Calculated properties

With r2SCAN, we obtain for an In atom (neighbours O at 2.09, 2.14, 2.22, 2.22, 2.37 and 2.42 Å; nearest metal Ga at 3.03 Å; 4.07 Å from the defect) at an O vacancy with one H 2.9 Å away (charge 0; as H on metal; the missing O was bonded to 3 In and 1 Ga; the metals nearest to the vacant site are In at 1.8 Å, In at 2.2 Å, Ga at 2.2 Å, In at 3.4 Å and In at 3.6 Å) in InGaZnO₄ with an amorphous structure (remark: not checked against measurements; a learned potential made the glass; it may ionize in a larger cell; this method's Ga and In couplings were 30 to 70% too small in two measured radicals; the isotropic part lacks core polarization; this form is never the stable one in HSE06) an A_iso(¹¹⁵In) of 58.9 MHz, a smallest-magnitude principal value of the ¹¹⁵In hyperfine tensor of 57.6 MHz, a middle eigenvalue of the In-115 hyperfine matrix (ordered by magnitude) of 57.9 MHz and a ¹¹⁵In A-tensor principal value (largest by absolute value) of 61.2 MHz. Calculations on an In atom (neighbours O at 2.10, 2.11, 2.21, 2.25 and 2.35 Å; nearest metal Zn at 3.09 Å; 2.03 Å from the defect) at an O vacancy with one H 3.6 Å away (charge 0; as H on metal; the missing O was bonded to 3 In; the metals nearest to the vacant site are In at 2.0 Å, In at 2.0 Å, In at 2.7 Å, In at 3.4 Å and In at 3.5 Å) in amorphous In-Zn oxide (In:Zn = 2:1) with HSE06 on r²SCAN geometries (remark: not checked against measurements; a learned potential made the glass; it may ionize in a larger cell; this method's Ga and In couplings were 30 to 70% too small in two measured radicals; the isotropic part lacks core polarization; this form is never the stable one in HSE06) yield an A_iso(¹¹⁵In) of 750 MHz, a smallest-magnitude principal value of the ¹¹⁵In hyperfine tensor of 719 MHz, a middle eigenvalue of the In-115 hyperfine matrix (ordered by magnitude) of 722 MHz and a ¹¹⁵In A-tensor principal value (largest by absolute value) of 809 MHz. Calculations on an In atom (neighbours O at 2.12, 2.15, 2.17, 2.21 and 2.38 Å; H at 2.08 Å; nearest metal Ga at 2.92 Å; 2.08 Å from the defect) at an O vacancy with one H 3.3 Å away (charge 0; as H on metal; the missing O was bonded to 2 In, 1 Ga and 1 Zn; the metals nearest to the vacant site are In at 1.9 Å, In at 2.0 Å, In at 2.6 Å, In at 2.8 Å and Ga at 3.4 Å) in amorphous InGaZnO_x (In/Ga/Zn molar ratio 2/3/1) with r2SCAN (remark: not checked against measurements; a learned potential made the glass; this method's Ga and In couplings were 30 to 70% too small in two measured radicals; the isotropic part lacks core polarization; this form is never the stable one in HSE06) yield an A_iso(¹¹⁵In) of 46.3 MHz, a smallest-magnitude principal value of the ¹¹⁵In hyperfine tensor of 45.5 MHz, a middle eigenvalue of the In-115 hyperfine matrix (ordered by magnitude) of 45.6 MHz and a ¹¹⁵In A-tensor principal value (largest by absolute value) of 47.9 MHz.